Computed values

Compound	Symmetry	Method	Remark	Energy measured from that of the P-6m2 ordering with an unlike-pair fraction of 25% [meV atom⁻¹]
WMoN2	Amm2	GGA-PBEsol	doubtful: it includes the strain energy of another functional's geometry	4.371
ordered Hf<sub>0.5</sub>Zr<sub>0.5</sub>N	#164	GGA-PBE	doubtful: it includes the strain energy of another functional's geometry	-0.001